Simulation summary

Compound, Functional, Remark, Result, observed
"interface between Hf3Si2 and silicon(111), with In segregation", r2SCAN with HSE06 band edges, this method failed its lab check, n-type SBH 0.39 eV; p-type SBH 0.72 eV, -
iridium(111)/hafnium oxide (110) (polar orthorhombic hafnia structure), r2SCAN+rVV10 with HSE06 band edges, -, n-type SBH 3.21 eV, -
monolayer SnSe2 on Cr(110), r2SCAN+rVV10 with HSE06 band edges, "the sheet didn't stay whole; this method failed a lab check: a barrier's change between two contacts, against spectra", n-type SBH 0.526 eV; p-type SBH 0.909 eV, -
I4/m Ti4O5(101)/F-43m cadmium sulfide (110), r2SCAN+rVV10 with HSE06 band edges, this method failed a lab check: a barrier's change between two metals on one substrate, n-type SBH -0.10 eV; p-type SBH 2.21 eV, -
P-62m TaN(11-20) on I-4m2 KGa3(112), r2SCAN+rVV10 with HSE06 band edges, this method failed a lab check: a barrier's change between two metals on one substrate, n-type SBH 0.39 eV; p-type SBH 0.13 eV, -
Fe(110) on Li2SiO3(100) (lithium metasilicate structure), r2SCAN+rVV10 with HSE06 band edges, -, n-type SBH 2.81 eV, -
interface between chromium and 3C-SiC(001), r2SCAN with HSE06 band edges, this method failed its lab check, n-type SBH 0.65 eV; p-type SBH 1.57 eV, "Cr on SiC: Schottky barrier for electrons = 1.2 eV (300 K, n-type; average where reported values spread)"
P4/mmm iron platinum (100)/C2/m yttrium disilicate (110), r2SCAN+rVV10 with HSE06 band edges, this method failed a lab check: a barrier's change between two metals on one substrate, n-type SBH 1.76 eV; p-type SBH 4.85 eV, -
tantalum(110)–ML hafnium diselenide interface, r2SCAN+rVV10 with HSE06 band edges, "the sheet didn't stay whole; this method failed a lab check: a barrier's change between two contacts, against spectra", n-type SBH 0.397 eV; p-type SBH 0.739 eV, -
Fm-3m aluminum(111)/P42/mnm magnesium fluoride (100), r2SCAN+rVV10 with HSE06 band edges, this method failed a lab check: a barrier's change between two metals on one substrate, n-type SBH 2.13 eV; p-type SBH 7.50 eV, -
Im-3m Mo(111) on Pnma YCuS2(001), r2SCAN+rVV10 with HSE06 band edges, this method failed a lab check: a barrier's change between two metals on one substrate, n-type SBH 0.97 eV; p-type SBH 1.68 eV, -
Pa-3 copper disulfide (100)/F-43m indium phosphide (100), r2SCAN+rVV10 with HSE06 band edges, this method failed a lab check: a barrier's change between two metals on one substrate, n-type SBH 0.79 eV; p-type SBH 0.59 eV, -
"Ni2Si on Si(001), with segregated Pt", r2SCAN with HSE06 band edges, this method failed its lab check, n-type SBH 0.70 eV; p-type SBH 0.42 eV, -
interface between nickel disilicide and cadmium telluride (001), r2SCAN with HSE06 band edges, this method failed a lab check: a barrier's change between two contacts on one III–V crystal; this method failed a lab check: a barrier's change between two nitrides or other such compounds on Si or Ge, n-type SBH 0.55 eV; p-type SBH 0.69 eV, -
interface between erbium and aluminum antimonide (001), r2SCAN with HSE06 band edges, this method failed a lab check: a barrier's change between two contacts on one III–V crystal; this method failed a lab check: a barrier's change between two nitrides or other such compounds on Si or Ge; 4f levels left out, n-type SBH 0.51 eV; p-type SBH 1.06 eV, -
P-31m ditantalum nitride (10-10)/C2/c lutetium niobate (010), r2SCAN+rVV10 with HSE06 band edges, this method failed a lab check: a barrier's change between two metals on one substrate, n-type SBH 0.47 eV; p-type SBH 4.73 eV, -